Relaxed structures from a DFT study of these cases:
- an As vacancy with added 2 H near the interface of Al2O3 on As-terminated GaAs(001)
- an As vacancy near the interface of Al2O3 on As-terminated GaAs(001)

They can include metastable forms and reference structures, such as a clean host or a free molecule. Learned potentials proposed many of the starting structures, and made any amorphous part.

A periodic cell (Al56As55Ga48H6O78, charge -1), relaxed in r2SCAN:
243
Lattice="11.3358 0 0 0 11.3358 0 -0.0883 -0.3394 31.3893" pbc="T T T"
As 9.643 3.436 0.041
As 3.674 3.516 0.232
As 1.175 6.524 0.274
As 7.545 7.253 0.291
As 0.906 0.368 0.371
H 0.106 5.462 0.477
As 10.342 9.989 0.525
As 4.879 10.106 0.732
As 6.588 0.547 0.921
Ga 8.596 5.234 1.396
Ga 11.196 2.467 1.601
Ga 5.407 2.643 1.744
Ga 2.739 5.228 1.695
Ga 0.068 8.033 1.819
Ga 5.931 8.127 1.873
Ga 2.789 10.974 1.884
Ga 8.615 10.893 2.078
As 7.117 3.909 3.015
As 9.882 6.621 3.123
As 4.286 6.677 3.059
As 1.36 3.788 3.151
As 4.17 1.113 3.287
As 9.987 1.108 3.296
As 1.489 9.434 3.259
As 7.193 9.476 3.449
Ga 5.702 5.261 4.515
Ga 8.466 2.505 4.594
Ga -0.014 5.23 4.567
Ga 2.924 8.007 4.629
Ga 0.055 10.917 4.647
Ga 2.761 2.484 4.694
Ga 8.602 7.981 4.727
Ga 5.663 10.972 4.673
As 7.123 1.035 6.046
As 4.294 3.868 6.017
As 1.467 6.6 6.014
As 1.442 0.98 6.099
As 9.923 3.847 6.05
As 7.101 6.6 6.06
As 4.296 9.471 6.057
As 10.008 9.471 6.069
Ga 0.002 2.398 7.482
Ga 5.692 2.431 7.456
Ga 2.884 5.229 7.485
Ga 8.524 5.22 7.506
Ga 0.101 8.046 7.458
Ga 5.734 8.057 7.484
Ga 2.888 10.887 7.492
Ga 8.558 10.906 7.459
As 4.324 0.975 8.881
As 9.967 0.96 8.916
As 1.469 3.784 8.892
As 7.124 3.782 8.913
As 4.322 6.631 8.906
As 9.991 6.648 8.862
As 1.499 9.442 8.898
As 7.171 9.471 8.894
Ga 2.886 2.346 10.325
Ga 8.536 2.364 10.346
Ga 0.043 5.217 10.293
Ga 5.726 5.191 10.344
Ga 2.93 8.049 10.335
Ga 8.626 8.062 10.326
Ga 0.081 10.852 10.317
Ga 5.757 10.901 10.314
As 1.505 0.896 11.744
As 9.953 3.818 11.715
As 1.498 6.602 11.701
As 7.201 6.612 11.704
As 4.34 9.495 11.73
As 7.19 0.907 11.792
As 4.32 3.738 11.754
As 10.05 9.446 11.782
Ga 0.015 2.332 13.057
Ga 2.838 5.136 13.136
Ga 5.837 8.093 13.067
Ga 5.722 2.284 13.201
Ga 8.583 5.236 13.216
Ga 0.184 8.027 13.194
Ga 8.655 10.848 13.259
Ga 2.949 10.857 13.254
As 4.357 6.665 14.387
As 1.449 3.626 14.506
As 10.092 0.978 14.61
As 7.175 3.715 14.614
As 10.117 6.607 14.594
As 7.253 9.337 14.605
As 4.348 0.914 14.724
As 1.592 9.392 14.702
Ga 5.326 4.877 15.644
Ga -0.036 4.929 15.959
Ga 8.628 2.317 16.121
Ga 3.155 7.994 16.071
Ga 8.823 8.041 16.097
Ga 5.869 10.757 16.055
Ga 0.285 10.954 16.125
Ga 2.785 2.302 16.156
As 2.058 5.928 17.021
H 8.247 6.902 17.109
As 9.618 10.077 17.093
As 3.853 4.23 17.422
As 7.103 0.945 17.542
As 1.819 0.678 17.644
H 5.973 2.003 17.603
As 9.881 3.787 17.572
As 4.885 9.008 17.557
H 1.709 6.184 18.469
Al 8.409 5.483 18.611
H 6.899 6.329 18.632
Al 9.979 9.938 19.394
Al 4.198 10.341 19.492
O 9.601 6.249 19.634
Al 6.221 7.595 19.608
O 5.224 0.449 20.028
O 10.834 8.428 19.961
O 8.37 10.306 20.094
Al 7.183 0.267 20.208
O 8.046 4.485 20.182
O 2.129 7.621 20.221
O 2.526 10.391 20.16
Al 1.37 0.724 20.266
O 2.639 2.149 20.297
O 4.943 6.435 20.288
Al 1.123 9.197 20.389
O -0.02 10.761 20.397
O 5.364 3.395 20.464
O 5.04 8.981 20.485
O 8.129 1.75 20.565
Al 4.348 1.925 20.574
O 0.146 2.101 20.607
O 0.24 4.771 20.61
O 7.652 7.909 20.633
Al 3.826 7.724 20.731
O 2.725 4.813 20.766
Al 1.442 6.048 20.778
Al 7.12 3.212 20.861
Al 1.427 3.401 20.921
Al 9.764 4.872 20.855
Al 9.49 7.543 20.87
Al 4.483 4.901 21.094
Al 9.874 1.779 21.266
Al 7.774 9.356 21.751
O 9.572 3.384 22.054
O 9.629 6.168 22.116
O 9.501 9.015 22.108
O 7.108 11.026 22.08
O 1.656 0.708 22.229
O 0.978 9.17 22.171
O 4.339 1.708 22.347
Al 10.843 10.238 22.348
O 10.03 0.513 22.481
O 1.22 6.487 22.511
O 3.632 7.79 22.466
O 6.882 2.973 22.645
O 4.755 4.998 22.779
O 1.405 3.54 22.863
Al 3.258 0.416 22.958
Al 1.971 8.03 23.036
O 6.671 8.597 23.099
Al 4.917 8.867 23.117
O 4.037 10.297 23.11
Al 8.478 3.136 23.418
Al 1.265 1.887 23.527
Al 5.441 2.386 23.529
Al 7.488 0.24 23.719
Al 1.258 5.151 23.666
Al 9.482 6.005 23.834
O 8.542 1.619 24.236
O 11.127 10.429 24.161
O 5.969 0.873 24.407
O 8.459 4.586 24.369
O 8.718 7.452 24.434
Al 9.982 0.503 24.526
O 2.662 1.194 24.455
Al 4.569 5.167 24.507
O 11.232 1.895 24.594
O 11.036 5.432 24.601
O 2.668 5.688 24.593
O 8.611 10.478 24.563
Al 6.732 7.721 24.741
O 2.007 8.628 24.698
O 4.889 3.391 24.823
O 4.94 8.274 24.83
O 6.27 6.006 25.036
Al 9.082 8.949 25.317
Al 0.719 9.673 25.399
Al 3.542 8.942 25.695
Al 7.477 4.974 25.835
Al 5.52 0.288 26.027
O 4.101 10.58 26.027
Al 2.751 0.63 26.155
O 7.535 8.565 26.234
O 10.685 8.824 26.268
Al -0.059 2.062 26.378
O 4.108 5.063 26.432
Al 10.77 5.161 26.399
Al 2.672 6.038 26.371
O 10.226 0.614 26.492
O 1.645 10.626 26.456
Al 4.698 3.415 26.625
O 8.982 5.686 26.629
O 4.426 1.547 26.779
O 1.681 2.041 26.767
O 6.909 0.003 26.944
O 6.52 3.855 26.9
O 3.147 7.704 26.916
O 10.567 3.538 26.971
O 1.054 5.664 26.955
Al 7.673 8.439 27.958
Al 11.079 8.729 28.075
Al 10.296 0.372 28.252
O 3.728 3.183 28.378
Al 8.817 5.7 28.414
Al 1.715 2.429 28.522
O 7.387 6.774 28.471
O 9.371 8.623 28.592
Al 6.906 0.159 28.655
Al 4.412 1.436 28.706
O 11.192 1.818 28.698
Al 6.773 3.604 28.678
O 1.011 7.668 28.656
Al 2.935 7.746 28.713
O 0.119 10.375 28.686
O 10.508 5.547 28.793
O 6.211 1.959 28.947
O 8.433 4.061 28.871
Al 1.001 5.784 28.888
O 5.104 -0.196 29.018
O 2.623 0.931 28.999
O 2.879 5.93 29.01
O 8.773 0.047 29.1
Al 10.53 3.588 29.068
O 1.054 3.944 29.142
O 7.084 9.555 29.227
O 5.625 4.893 29.342
O 4.814 7.815 29.269
O 2.919 9.465 29.335
Al 1.72 10.783 29.483
Al 3.874 4.52 29.58
Al 6.08 6.591 29.715
Al 4.728 9.571 29.723
Al 8.793 9.754 29.928
H 6.883 0.377 30.853

A periodic cell (Al56As55Ga48H6O78, charge -1), relaxed in r2SCAN:
243
Lattice="11.3358 0 0 0 11.3358 0 -0.0883 -0.3394 31.3893" pbc="T T T"
As 9.638 3.462 0.05
As 3.653 3.531 0.258
As 1.142 6.53 0.274
As 7.548 7.293 0.308
As 0.885 0.391 0.38
H 0.073 5.472 0.495
As 10.331 10.011 0.544
As 4.868 10.138 0.733
As 6.575 0.575 0.923
Ga 8.586 5.266 1.402
Ga 11.174 2.502 1.623
Ga 2.715 5.258 1.699
Ga 5.389 2.667 1.753
Ga 0.047 8.054 1.816
Ga 5.909 8.161 1.876
Ga 2.769 11.002 1.885
Ga 8.589 10.921 2.082
As 7.088 3.95 3.008
As 4.253 6.718 3.054
As 9.855 6.658 3.123
As 1.331 3.827 3.157
As 4.139 1.147 3.283
As 9.953 1.14 3.298
As 1.457 9.465 3.251
As 7.158 9.514 3.454
Ga 5.666 5.302 4.505
Ga 8.426 2.546 4.585
Ga 11.285 5.269 4.567
Ga 2.884 8.047 4.624
Ga 0.018 10.947 4.639
Ga 2.727 2.518 4.69
Ga 8.565 8.016 4.723
Ga 5.62 11.014 4.669
As 7.07 1.088 6.033
As 4.248 3.918 6.002
As 9.872 3.894 6.037
As 1.415 6.651 6.005
As 4.235 9.529 6.043
As 1.394 1.022 6.084
As 7.052 6.646 6.05
As 9.959 9.514 6.059
Ga 5.641 2.49 7.445
Ga 8.5 10.954 7.436
Ga 11.284 2.442 7.456
Ga 2.832 5.283 7.464
Ga 8.47 5.264 7.495
Ga 0.039 8.089 7.453
Ga 5.672 8.119 7.451
Ga 2.823 10.937 7.491
As 4.258 1.043 8.863
As 9.9 1.016 8.883
As 1.4 3.844 8.855
As 7.063 3.844 8.905
As 4.256 6.707 8.867
As 9.918 6.7 8.856
As 1.419 9.496 8.892
As 7.093 9.533 8.859
Ga 2.817 2.43 10.291
Ga 8.478 2.411 10.324
Ga -0.028 5.255 10.271
Ga 5.672 5.303 10.301
Ga 2.856 8.102 10.314
Ga 8.516 8.114 10.297
Ga -0.029 10.896 10.299
Ga 5.691 10.972 10.286
As 1.409 0.973 11.674
As 4.247 3.878 11.683
As 9.863 3.881 11.701
As 1.411 6.654 11.67
As 7.106 6.699 11.721
As 4.275 9.555 11.685
As 7.131 0.961 11.769
As 9.889 9.511 11.755
Ga 11.253 2.369 13.015
Ga 5.705 2.468 13.06
Ga 2.783 5.239 13.123
Ga -0.029 8.019 13.098
Ga 5.777 8.233 13.101
Ga 2.86 10.94 13.139
Ga 8.517 5.325 13.224
Ga 8.478 10.833 13.33
As 1.38 3.68 14.427
As 4.269 6.81 14.418
As 4.319 1.088 14.479
As 1.411 9.441 14.46
As 9.969 1.02 14.567
As 7.096 3.806 14.614
As 9.959 6.711 14.638
As 7.143 9.315 14.79
Ga 5.246 4.993 15.636
Ga 11.216 4.982 15.833
Ga 0.119 10.886 15.944
Ga 5.717 10.985 15.9
Ga 2.816 2.373 15.954
Ga 2.849 8.133 15.952
Ga 8.559 2.363 16.121
Ga 8.664 7.674 16.662
As 1.928 6.001 16.974
As 9.589 9.988 17.104
As 3.745 10.137 17.207
As 1.892 0.545 17.393
As 3.735 4.288 17.373
As 7.046 0.957 17.532
As 9.998 3.72 17.497
H 5.954 2.05 17.681
H 6.263 8.091 18.183
H 1.517 6.22 18.418
Al 8.597 5.454 18.563
H 7.008 5.952 18.789
Al 10.042 9.893 19.39
Al 6.438 7.378 19.602
Al 4.248 10.296 19.582
O 9.743 6.181 19.683
O 10.909 8.386 19.98
O 5.304 0.369 20.084
O 8.427 10.192 20.125
O 8.255 4.344 20.151
O 2.24 7.554 20.242
O 2.554 10.39 20.197
Al 7.262 0.167 20.261
O 2.718 2.043 20.258
O 5.036 8.886 20.299
Al 1.47 0.618 20.417
O 5.479 3.309 20.415
O 5.093 6.321 20.408
Al 1.191 9.128 20.405
O 0.048 10.708 20.43
O 8.245 1.639 20.564
Al 4.436 1.86 20.566
O 0.252 2.008 20.597
O 0.356 4.681 20.6
Al 3.951 7.616 20.745
O 7.755 7.778 20.742
Al 7.254 3.124 20.797
O 2.839 4.729 20.785
Al 1.546 5.967 20.767
Al 1.526 3.318 20.923
Al 9.882 4.797 20.881
Al 9.59 7.471 20.913
Al 4.594 4.768 21.111
Al 9.975 1.704 21.278
Al 7.847 9.266 21.803
O 9.718 3.304 22.083
O 7.178 10.95 22.102
O 9.743 6.09 22.155
O 9.581 8.941 22.159
O 1.057 9.104 22.184
O 1.765 0.673 22.287
O 4.393 1.736 22.34
Al 10.91 10.161 22.372
O 10.131 0.45 22.503
O 1.311 6.41 22.496
O 3.745 7.707 22.489
O 7.007 2.954 22.583
O 4.842 4.584 22.835
O 1.48 3.486 22.874
Al 3.394 0.432 23.021
Al 2.057 7.95 23.024
O 4.085 10.262 23.036
O 6.685 8.547 23.146
Al 4.941 8.834 23.223
Al 5.449 2.647 23.428
Al 8.57 3.1 23.406
Al 1.34 1.848 23.566
Al 7.504 0.256 23.725
Al 1.306 5.096 23.676
Al 9.535 5.968 23.869
O 8.62 1.588 24.231
O 11.186 10.366 24.187
O 6.004 0.967 24.357
O 8.498 4.546 24.369
Al 10.034 0.452 24.514
O 2.74 1.185 24.499
O 8.754 7.415 24.456
O -0.04 1.843 24.607
Al 4.6 5.1 24.568
O 11.098 5.397 24.63
O 2.748 5.631 24.582
O 8.643 10.457 24.56
O 2.044 8.508 24.688
Al 6.741 7.702 24.795
O 4.955 3.363 24.933
O 4.939 8.275 24.918
O 6.287 5.968 25.019
Al 9.117 8.926 25.316
Al 0.772 9.563 25.393
Al 7.507 4.933 25.831
Al 3.503 9.021 25.777
Al 5.609 0.389 25.988
O 4.24 10.622 25.98
Al 2.849 0.581 26.18
O 7.573 8.551 26.252
O 10.724 8.782 26.285
Al -0.019 2.02 26.382
Al 10.823 5.141 26.442
Al 2.721 6.061 26.363
O 1.881 10.408 26.396
O 10.298 0.558 26.506
O 4.142 5.071 26.48
O 9.008 5.649 26.619
Al 4.733 3.42 26.707
O 4.466 1.552 26.829
O 1.706 1.914 26.818
O 6.982 0.084 26.931
O 10.624 3.502 26.97
O 6.56 3.867 26.953
O 1.121 5.649 26.961
O 3.171 7.71 26.954
Al 7.714 8.423 27.974
Al 11.117 8.712 28.094
Al 10.333 0.35 28.272
O 3.758 3.18 28.417
Al 8.846 5.68 28.398
O 7.427 6.758 28.484
Al 6.944 0.164 28.644
Al 1.73 2.39 28.561
O 9.408 8.622 28.612
Al 4.449 1.426 28.736
O 11.209 1.801 28.74
Al 6.817 3.598 28.723
O 10.55 5.535 28.729
O 1.043 7.651 28.68
Al 2.967 7.734 28.745
O 0.191 10.367 28.663
O 8.485 4.044 28.883
Al 1.045 5.768 28.899
O 5.146 -0.209 29.005
O 6.242 1.958 28.987
O 8.806 0.036 29.112
O 2.664 0.914 29.056
Al 10.554 3.569 29.079
O 1.078 3.925 29.148
O 2.912 5.926 29.069
O 7.11 9.551 29.218
O 4.85 7.81 29.28
O 5.663 4.883 29.385
O 2.953 9.453 29.364
Al 1.756 10.766 29.538
Al 3.905 4.515 29.622
Al 6.112 6.589 29.731
Al 4.77 9.566 29.727
Al 8.805 9.748 29.946
H 6.871 0.399 30.857

A periodic cell (Al56As55Ga48H6O78, net moment 1 μB), relaxed in r2SCAN:
243
Lattice="11.3358 0 0 0 11.3358 0 -0.0883 -0.3394 31.3893" pbc="T T T"
As 9.631 3.472 0.056
As 3.637 3.525 0.278
As 1.126 6.532 0.271
As 7.552 7.318 0.309
As 0.88 0.408 0.381
H 0.061 5.478 0.525
As 10.334 10.028 0.559
As 4.865 10.159 0.74
As 6.575 0.594 0.918
Ga 8.592 5.293 1.399
Ga 11.176 2.529 1.625
Ga 2.715 5.281 1.692
Ga 5.392 2.685 1.752
Ga 0.05 8.08 1.809
Ga 5.911 8.191 1.877
Ga 2.767 11.031 1.884
Ga 8.588 10.951 2.079
As 7.085 3.986 2.997
As 4.25 6.752 3.042
As 9.855 6.693 3.118
As 1.328 3.864 3.154
As 1.455 9.495 3.246
As 4.138 1.177 3.281
As 9.95 1.174 3.292
As 7.158 9.551 3.45
Ga 5.663 5.342 4.487
Ga 8.425 2.59 4.568
Ga 11.286 5.311 4.555
Ga 2.886 8.086 4.609
Ga 0.019 10.986 4.625
Ga 2.728 2.559 4.676
Ga 8.567 8.059 4.711
Ga 5.62 11.053 4.657
As 7.066 1.138 6.016
As 9.866 3.945 6.02
As 4.242 3.969 5.987
As 1.412 6.701 5.99
As 7.044 6.698 6.03
As 4.23 9.577 6.027
As 9.955 9.565 6.046
As 1.388 1.071 6.068
Ga 5.638 2.545 7.418
Ga 11.282 2.5 7.429
Ga 2.827 5.338 7.442
Ga 0.04 8.147 7.428
Ga 5.666 8.173 7.427
Ga 8.498 11.015 7.411
Ga 8.466 5.325 7.464
Ga 2.822 10.994 7.463
As 4.25 1.108 8.837
As 1.391 3.907 8.835
As 4.242 6.773 8.847
As 9.913 6.763 8.827
As 7.085 9.597 8.831
As 9.892 1.087 8.859
As 7.051 3.917 8.871
As 1.415 9.563 8.866
Ga 11.303 5.329 10.24
Ga 8.513 8.185 10.25
Ga 5.683 11.039 10.246
Ga 2.812 2.5 10.26
Ga 8.475 2.505 10.276
Ga 5.655 5.368 10.265
Ga 2.845 8.176 10.285
Ga -0.024 10.977 10.257
As 1.403 1.054 11.648
As 1.398 6.731 11.648
As 7.109 1.074 11.706
As 4.23 3.957 11.66
As 9.855 3.966 11.676
As 7.103 6.767 11.675
As 4.262 9.635 11.656
As 9.889 9.59 11.699
Ga 11.258 2.468 12.979
Ga 5.689 2.557 13.032
Ga 5.743 8.267 13.027
Ga 2.772 5.323 13.098
Ga -0.029 8.12 13.053
Ga 2.849 11.024 13.109
Ga 8.487 5.395 13.185
Ga 8.508 10.997 13.192
As 1.346 3.792 14.417
As 4.271 6.882 14.401
As 1.404 9.522 14.434
As 9.971 1.114 14.517
As 4.283 1.196 14.451
As 7.081 3.887 14.594
As 9.952 6.796 14.589
As 7.077 9.558 14.6
Ga 5.234 5.066 15.633
Ga 2.784 2.475 15.942
Ga 11.202 5.094 15.862
Ga 2.848 8.213 15.913
Ga 0.144 11.009 15.896
Ga 5.683 11.135 15.888
Ga 8.531 2.42 16.069
Ga 8.618 8.264 16.093
As 1.919 6.102 16.957
H 7.841 7.285 17.038
As 9.626 10.193 17.136
As 3.746 10.203 17.168
As 1.89 0.628 17.381
As 3.713 4.38 17.369
As 7.036 1.046 17.524
As 10.015 3.72 17.46
H 5.937 2.135 17.669
H 1.518 6.348 18.392
H 7.099 6.049 18.61
Al 8.567 5.22 18.706
Al 10.032 9.828 19.414
Al 4.244 10.24 19.543
O 9.706 6.093 19.714
Al 6.415 7.357 19.66
O 10.892 8.313 19.966
O 5.317 0.288 20.103
O 8.406 10.118 20.125
O 8.223 4.269 20.24
O 5.042 8.767 20.16
O 2.552 10.315 20.174
Al 7.258 0.092 20.331
O 2.72 1.969 20.281
O 2.231 7.473 20.257
Al 1.468 0.551 20.443
O 5.474 3.231 20.442
Al 1.183 9.056 20.408
O 0.049 10.639 20.432
O 5.117 6.24 20.465
O 8.245 1.566 20.594
Al 4.436 1.779 20.595
O 0.25 1.946 20.618
O 0.358 4.618 20.63
Al 3.949 7.535 20.741
O 2.843 4.658 20.81
Al 1.553 5.894 20.815
O 7.748 7.711 20.793
Al 7.231 3.025 20.857
Al 9.586 7.403 20.935
Al 1.529 3.249 20.955
Al 9.897 4.733 20.958
Al 4.595 4.69 21.154
Al 9.98 1.638 21.311
Al 7.854 9.194 21.862
O 9.721 3.237 22.117
O 7.195 10.883 22.141
O 9.757 6.038 22.196
O 9.594 8.881 22.166
O 1.058 9.035 22.186
O 1.766 0.603 22.306
O 4.395 1.67 22.365
Al 10.921 10.099 22.404
O 10.137 0.382 22.523
O 1.321 6.345 22.532
O 3.752 7.668 22.482
O 7.007 2.873 22.629
O 1.48 3.425 22.901
O 4.844 4.503 22.87
Al 3.397 0.366 23.046
Al 2.064 7.894 23.041
O 4.114 10.207 22.994
O 6.679 8.49 23.177
Al 4.936 8.775 23.267
Al 8.574 3.035 23.448
Al 5.441 2.578 23.47
Al 1.341 1.783 23.592
Al 1.309 5.036 23.723
Al 7.508 0.195 23.771
Al 9.539 5.913 23.916
O 11.202 10.309 24.209
O 8.629 1.521 24.263
O 6.004 0.908 24.383
O 8.493 4.49 24.387
O 2.739 1.117 24.519
O 8.751 7.368 24.474
Al 10.044 0.387 24.555
O -0.039 1.784 24.63
Al 4.602 5.039 24.602
O 2.759 5.579 24.608
O 8.654 10.39 24.582
O 11.101 5.347 24.67
O 2.054 8.462 24.699
Al 6.738 7.644 24.829
O 4.93 8.218 24.949
O 4.945 3.3 24.968
O 6.285 5.911 25.034
Al 9.116 8.864 25.354
Al 0.777 9.503 25.423
Al 3.495 8.977 25.814
Al 7.501 4.876 25.852
Al 5.608 0.341 26.019
O 4.244 10.573 25.981
Al 2.851 0.53 26.207
O 7.567 8.5 26.276
O 10.725 8.726 26.31
Al -0.022 1.97 26.41
Al 2.736 6.014 26.394
O 1.895 10.343 26.421
O 10.301 0.498 26.525
O 4.156 5.026 26.506
Al 10.824 5.106 26.5
O 8.992 5.607 26.623
Al 4.731 3.369 26.741
O 1.706 1.864 26.836
O 6.991 0.04 26.945
O 4.46 1.499 26.854
O 10.614 3.452 26.985
O 6.558 3.814 26.975
O 1.14 5.596 26.98
O 3.172 7.665 26.981
Al 7.705 8.387 28
Al 11.112 8.666 28.125
Al 10.328 0.298 28.295
O 3.761 3.14 28.436
Al 8.835 5.646 28.401
O 7.417 6.72 28.498
Al 1.725 2.349 28.581
O 9.4 8.584 28.635
Al 6.944 0.123 28.661
O 11.202 1.756 28.745
Al 6.818 3.557 28.747
O 10.552 5.505 28.68
O 1.044 7.608 28.695
O 0.191 10.323 28.683
Al 4.446 1.385 28.759
Al 2.963 7.696 28.773
O 8.487 4.01 28.89
Al 1.049 5.727 28.915
O 5.142 -0.25 29.006
O 6.24 1.917 29.005
O 8.8 -0.007 29.133
O 2.663 0.877 29.078
Al 10.542 3.524 29.077
O 2.914 5.885 29.085
O 1.065 3.884 29.161
O 7.098 9.516 29.237
O 4.843 7.774 29.304
O 5.668 4.846 29.411
O 2.949 9.417 29.387
Al 3.909 4.479 29.64
Al 1.754 10.73 29.56
Al 4.768 9.533 29.743
Al 6.108 6.556 29.751
Al 8.791 9.703 29.977
H 6.864 0.42 30.851

A periodic cell (Al56As55Ga48H6O78, charge +1), relaxed in r2SCAN:
243
Lattice="11.3358 0 0 0 11.3358 0 -0.0883 -0.3394 31.3893" pbc="T T T"
As 9.629 3.458 0.039
As 3.641 3.517 0.26
As 1.131 6.528 0.264
As 7.548 7.304 0.307
As 0.888 0.406 0.368
H 0.064 5.474 0.507
As 10.343 10.025 0.563
As 4.86 10.153 0.738
As 6.571 0.586 0.915
Ga 8.587 5.28 1.381
Ga 11.174 2.518 1.607
Ga 5.388 2.677 1.741
Ga 2.714 5.271 1.678
Ga 0.048 8.074 1.802
Ga 5.906 8.182 1.868
Ga 2.762 11.027 1.877
Ga 8.586 10.945 2.072
As 7.076 3.981 2.986
As 4.239 6.747 3.032
As 1.319 3.859 3.139
As 9.845 6.687 3.106
As 1.447 9.494 3.241
As 4.128 1.175 3.273
As 9.941 1.174 3.283
As 7.148 9.547 3.441
Ga 5.651 5.338 4.471
Ga 11.274 5.307 4.537
Ga 8.413 2.587 4.553
Ga 2.874 8.082 4.597
Ga 0.005 10.983 4.611
Ga 5.607 11.05 4.642
Ga 2.714 2.556 4.662
Ga 8.555 8.054 4.695
As 7.049 1.139 6.004
As 9.849 3.946 6.008
As 4.223 3.97 5.975
As 1.393 6.701 5.978
As 7.023 6.7 6.018
As 4.212 9.578 6.017
As 9.936 9.566 6.035
As 1.37 1.073 6.058
Ga 5.616 2.544 7.398
Ga 11.26 2.501 7.412
Ga 2.803 5.337 7.424
Ga 8.444 5.327 7.442
Ga 0.02 8.148 7.408
Ga 5.643 8.173 7.41
Ga 2.802 10.996 7.446
Ga 8.476 11.017 7.391
As 4.223 1.114 8.826
As 9.867 1.091 8.847
As 1.363 3.912 8.824
As 4.208 6.779 8.835
As 9.888 6.767 8.812
As 7.058 9.602 8.816
As 7.023 3.923 8.853
As 1.387 9.569 8.852
Ga 2.783 2.506 10.241
Ga 8.448 2.517 10.248
Ga 11.27 5.333 10.22
Ga 5.617 5.366 10.238
Ga 8.486 8.191 10.221
Ga 5.651 11.038 10.222
Ga 11.287 10.985 10.236
Ga 2.806 8.181 10.268
As 1.369 1.062 11.637
As 4.189 3.969 11.649
As 1.354 6.737 11.644
As 7.069 6.773 11.645
As 4.221 9.643 11.642
As 7.068 1.095 11.678
As 9.822 3.974 11.665
As 9.855 9.596 11.684
Ga 11.229 2.48 12.963
Ga 5.644 2.565 13.009
Ga 11.269 8.137 13.043
Ga 5.686 8.244 12.984
Ga 2.732 5.333 13.091
Ga 8.414 5.382 13.145
Ga 2.808 11.03 13.092
Ga 8.487 11.043 13.136
As 4.235 1.208 14.429
As 1.301 3.807 14.413
As 4.23 6.894 14.403
As 1.363 9.53 14.438
As 9.932 1.136 14.505
As 6.981 9.619 14.538
As 7.03 3.897 14.576
As 9.906 6.744 14.595
Ga 5.18 5.063 15.619
Ga 8.783 8.563 15.778
Ga 5.632 -0.139 15.9
Ga 2.748 2.486 15.921
Ga 11.192 5.075 15.921
Ga 2.817 8.233 15.918
Ga 0.126 11.049 15.877
Ga 8.476 2.442 16.043
As 1.901 6.112 16.971
As 3.715 10.232 17.182
As 9.564 10.297 17.172
As 1.874 0.636 17.384
As 3.678 4.373 17.363
As 6.991 1.1 17.518
As 9.976 3.685 17.469
H 5.893 2.19 17.642
H 6.42 8.073 18.102
H 1.5 6.35 18.404
H 7.209 6 18.543
Al 8.593 5.169 18.779
Al 10.021 9.841 19.449
Al 6.428 7.443 19.568
Al 4.247 10.297 19.568
O 9.756 6.06 19.729
O 10.887 8.324 19.933
O 5.332 0.338 20.131
O 8.389 10.152 20.119
O 2.228 7.493 20.232
O 5.053 8.835 20.17
O 2.554 10.342 20.191
O 2.733 1.975 20.317
O 8.229 4.278 20.314
O 5.112 6.305 20.275
Al 7.247 0.117 20.394
Al 1.181 9.066 20.404
O 0.051 10.65 20.418
Al 1.468 0.565 20.477
O 5.482 3.279 20.499
O 8.231 1.588 20.632
O 0.257 1.959 20.642
Al 4.448 1.829 20.65
O 0.379 4.622 20.67
Al 3.955 7.581 20.691
O 7.77 7.724 20.712
O 2.866 4.676 20.789
Al 1.578 5.906 20.828
Al 7.223 3.047 20.938
Al 9.601 7.391 20.921
Al 1.555 3.264 20.986
Al 9.926 4.725 21.011
Al 4.626 4.799 21.136
Al 9.987 1.639 21.339
Al 7.862 9.177 21.833
O 9.601 8.878 22.133
O 9.726 3.228 22.158
O 9.765 6.049 22.209
O 1.056 9.037 22.18
O 7.212 10.868 22.171
O 1.759 0.604 22.329
O 4.416 1.651 22.415
O 3.755 7.714 22.428
Al 10.921 10.091 22.431
O 10.131 0.367 22.529
O 1.344 6.363 22.54
O 6.994 2.842 22.706
O 4.868 4.91 22.818
O 1.514 3.431 22.923
Al 2.087 7.914 23.045
O 4.18 10.218 23.007
Al 3.38 0.332 23.051
O 6.719 8.459 23.136
Al 4.978 8.758 23.222
Al 8.592 3.01 23.498
Al 1.366 1.795 23.63
Al 5.538 2.306 23.597
Al 1.34 5.054 23.738
Al 7.575 0.119 23.811
Al 9.563 5.901 23.93
O 11.231 10.306 24.217
O 8.641 1.486 24.297
O 8.528 4.475 24.411
O 6.049 0.78 24.45
O 2.765 1.092 24.532
O 8.778 7.362 24.47
Al 10.08 0.376 24.608
Al 4.651 5.083 24.553
O 2.765 5.612 24.628
O 8.71 10.349 24.611
O -0.023 1.783 24.657
O 11.124 5.348 24.675
O 2.112 8.53 24.696
Al 6.802 7.617 24.803
O 4.96 3.308 24.871
O 4.991 8.188 24.904
O 6.338 5.911 25.071
Al 9.156 8.828 25.391
Al 0.81 9.53 25.45
Al 3.585 8.884 25.782
Al 7.535 4.87 25.873
O 4.208 10.509 26.035
Al 5.605 0.23 26.089
Al 2.836 0.527 26.233
O 7.59 8.48 26.276
O 10.763 8.705 26.315
Al 2.761 5.965 26.416
O 10.305 0.494 26.536
Al -0.004 1.968 26.453
O 4.193 4.993 26.474
Al 10.842 5.103 26.506
O 1.794 10.449 26.491
O 9.021 5.62 26.633
Al 4.76 3.341 26.678
O 4.491 1.473 26.828
O 1.741 1.923 26.82
O 6.579 3.766 26.943
O 7.012 -0.044 26.977
O 10.61 3.455 26.996
O 1.157 5.572 26.993
O 3.202 7.631 26.969
Al 7.711 8.382 28.004
Al 11.129 8.652 28.133
Al 10.341 0.284 28.305
O 3.778 3.12 28.415
Al 8.854 5.651 28.415
O 7.427 6.714 28.499
Al 1.773 2.364 28.572
O 9.412 8.567 28.631
Al 6.965 0.101 28.691
O 11.233 1.747 28.708
Al 6.829 3.542 28.726
O 10.568 5.5 28.7
O 1.068 7.597 28.69
O 0.181 10.302 28.715
Al 4.467 1.376 28.752
Al 2.98 7.685 28.764
O 8.491 4.011 28.878
Al 1.064 5.717 28.924
O 5.154 -0.262 29.003
O 2.682 0.866 29.049
O 6.259 1.9 28.994
Al 10.562 3.518 29.066
O 2.935 5.869 29.062
O 8.817 -0.017 29.15
O 1.083 3.876 29.171
O 4.854 7.766 29.297
O 7.116 9.503 29.258
O 5.682 4.832 29.387
O 2.958 9.407 29.375
Al 1.765 10.724 29.535
Al 3.929 4.463 29.618
Al 6.115 6.543 29.743
Al 4.77 9.524 29.743
Al 8.814 9.686 29.98
H 6.858 0.42 30.849
